First-principles data

## Na2ZrF6 in P-62m
TASK results
theoretical band gap: 8.38 eV

## SrCuGa in P4/nmm
HISS results
theoretical band gap: 0.00 eV

## ScIrZn2 in I4/mmm
PBEsol results
theoretical band gap: 0.00 eV

## MgZrN2 in I41/amd
PBEsol results
theoretical band gap: 0.50 eV